Calculated properties

compound	space group	case	functional	remark	result
bare TiO2-terminated tetragonal SrTiO3(001)	-	etch step CH3F(g) → CH3 (on 1 O) + F (on 1 Ti) (CH3F breaking its C-F bond), lateral cell area of 1.21 nm²	transition-state theory on r²SCAN+rVV10	not checked against measurements	base-10 logarithm of the forward rate per unoccupied site in s⁻¹, from the gas at 1 Torr, 250 °C -8.3; base-10 logarithm of the forward rate per unoccupied site in s⁻¹, from the gas at 1 Torr, 600 °C -4.0; base-10 logarithm of the forward rate constant in s⁻¹ at 25 °C, with the adsorbed state as the initial state -16.1; base-10 logarithm of the forward rate constant in s⁻¹ at 250 °C, with the adsorbed state as the initial state -4.0; base-10 logarithm of the forward rate constant in s⁻¹ at 600 °C, with the adsorbed state as the initial state 2.5
Al(C2H5)F* → Al(C2H5)* + F* on Al/Co-terminated CoAl(110)	-	-	harmonic transition-state theory on RPBE//rev-vdW-DF2	-	200 °C forward rate constant, log10(k/s⁻¹) 6.7; 300 °C forward rate constant, log10(k/s⁻¹) 7.8; 400 °C forward rate constant, log10(k/s⁻¹) 8.5; log10 of the reverse reaction rate per site in s⁻¹ at unit coverages and 300 °C 12.2
CH3 adsorbed on bare W(110)	-	coverage 0.88 per nm², intact	RPBE	the same calculation in r2SCAN+rVV10 missed its lab check	adsorption energy (negative if bound) -2.12 eV
first intermediate in the aqueous cleavage of the Si-N bond of SiH2(NH2)-NHSiH3 (a cluster model of hydrogen-rich nitride or polysilazane) by water	-	3 further explicit waters, in pure water, associative path; at this point: adduct	ωB97M-V/SMD//B3LYP-D4	-	WBI(Si–N_leaving) 0.74; IAO atomic charge at the Si centre 1.26 e; q_IAO(leaving N) -1.17 e; WBI(Si–O, new bond) 0.56
Ge-H scission by HF (aq., GeH(SiH3)F-H cluster for SiGe)	-	with 3 extra explicit water molecules and 1 M etchant, via an associative route	ωB97M-V/SMD//B3LYP-D4	this method missed its lab check	complexation free energy at 25 °C (reactant complex minus separated reactants) 22.6 kJ/mol; Gibbs free energy of the intermediate (adduct) relative to the separated reactants at 25 °C 43.6 kJ/mol; ΔG(TS2) vs. separated reactants (Ge-H breaks, 2 H transfers, 25 °C) 125.9 kJ/mol; Gibbs free energy of the product complex relative to the separated reactants at 25 °C -5.1 kJ/mol
product complex for the gas-phase protonolysis reaction Ir(CH2CHCH2)(CO)3 + HCl → IrCl(CO)3 + CH3CHCH2	-	singlet spin state	PW6B95-D3(BJ)//ωB97X-D3(BJ)	not checked against measurements	relative enthalpy at 298 K (vs. separated reactants) -89.0 kJ/mol
CaF2 (calcium difluoride)	Fm-3m	oxygen at the fluorine position	HSE	-	minimum O–F interatomic distance in charge state +2 1.37 Å; off-centre displacement of the O atom at charge +2 0.22 Å; minimum O–F interatomic distance in charge state +1 1.48 Å; off-centre displacement of the O atom at charge +1 0.49 Å; minimum O–Ca interatomic distance in charge state 0 2.37 Å; off-centre displacement of the O atom at charge 0 0.00 Å
aluminum (110) surface, bare before adsorption, with 2.2 × 10¹⁴ F atoms/cm² adsorbed	-	lateral cell area of 0.90 nm²	r²SCAN+rVV10	-	mean atoms-in-molecules (AIM) charge by Bader partitioning for added F with Al coordination number 1 -0.91 e; average F–Al bond length of added F bonded to 1 Al 1.664 Å
CH2CH(ads) → CH2C(ads) + H(ads) on the Ir(211) surface	-	-	r²SCAN+rVV10//rev-vdW-DF2	the same calculation in rev-vdW-DF2 missed its lab check	transition-state energy relative to the adsorbed reactant 0.52 eV
MoOCl4 adsorbed on Cl-precovered Mo(110) with 8.0 Cl atoms per nm²	-	simulation cell of 1.12 nm² in the surface plane	optB88-vdW//rev-vdW-DF2	the same calculation in rev-vdW-DF2 missed its lab check on clean surfaces; the layer rearranges into a higher form than its reference, and a lower one may exist; an adsorbed state may be short-lived	adsorption energy E_ads (negative = bound) -1.43 eV
WC (tungsten monocarbide)	P-6m2	free-standing (0001) slab, 2.41 nm thick,, 17-layer slab, W-terminated on both sides	PBEsol + non-self-consistent spin-orbit coupling on rescaled r²SCAN geometries	-	DOS at E_F 0.176 states/(eV atom)
otherwise unpassivated In0.5Ga0.5As(110) surface	-	reaction CH3* + H* → CH4(g) (recombinative desorption) at two bonded surface atoms (Ga-CH3 and As-H), 1.46 nm² slab cell	transition-state theory on RPBE//r²SCAN+rVV10	r2SCAN+rVV10 missed its lab check on barriers; a higher saddle may lie on the way; one random arrangement of the alloy	log10[k(400 °C)/s⁻¹] 2.7; log10[k(550 °C)/s⁻¹] 4.6; log10[k(700 °C)/s⁻¹] 5.9